First-principles data

Crystal  Space group  System  Method  Result  experimental value
Mo4S5Se2Te  Pm  -  r²SCAN+D3(BJ)  computed lowest direct bandgap 1.450 eV  -
ordered AlAs0.5Sb0.5  Pmc21  -  GGA-PBEsol  computed lowest direct bandgap 0.832 eV  -
Na2Li2HfO4  C2/m  -  BEEF-vdW  computed lowest direct bandgap 3.426 eV  -
NaAlPo2  I4/mcm  (101) facet, 8.0 Å thick film  HSE06 hybrid DFT  computed lowest direct bandgap 1.910 eV  -
Ba2MgB2S6  C2/m  (100) facet, 5.0 Å thick film  r2SCAN meta-GGA  computed lowest direct bandgap 2.594 eV  -
PbSnS2  P21/c  -  BEEF-vdW  computed lowest direct bandgap 1.284 eV  -
YScO4  Cm  (010) facet, 3.5 Å thick film  HISS  computed lowest direct bandgap 5.065 eV  -
ScIn3GaN5  R3m  -  HSE06 hybrid DFT  computed lowest direct bandgap 1.431 eV  -
SiC  R3m  sheet, 3 layers  TASK  computed lowest direct bandgap 2.632 eV  bulk SiC (3C, F-43m): smallest direct gap = 6.0 eV (298 K)
In2GeTe  I-42d  -  HISS  computed lowest direct bandgap 0.656 eV; reciprocal of the direction-averaged inverse hole effective mass 0.093 m_0  -
Al2S3  C2/m  -  HSE06 hybrid DFT  computed lowest direct bandgap 2.730 eV  Al2S3 (α, P61): band gap = 4.1 eV (300 K)
CsPdCl3  Ibam  (010) surface, 13.6 Å film  HSE12+SOC  computed lowest direct bandgap 3.776 eV  -